Calculated properties

amorphous indium-gallium oxide (2:1 In:Ga), In atom (bonded to 4 O; to 5 O without the defect; 2.57 Å from the defect) at an O vacancy holding two H (charge +2; as one H on metal and a hydroxyl; the missing O was bonded to 4 In; nearest metals In at 2.1 Å, In at 2.2 Å, In at 2.5 Å, In at 2.6 Å and Ga at 3.6 Å) | HSE06 on r²SCAN geometries (remark: such values missed their lab check, which had only other elements; a learned potential made the glass; the sign means little, as η is near 1) | ¹¹⁵In quadrupole coupling C_Q (eQV_zz/h) -282 MHz
amorphous In-Zn oxide (In:Zn = 5:1), In atom (bonded to 6 O at 2.10 to 2.47 Å), defect-free, quenched sample 7 | LAK on r²SCAN geometries (remark: such values missed their lab check, which had only other elements; a learned potential made the glass) | ¹¹⁵In quadrupole coupling C_Q (eQV_zz/h) 160 MHz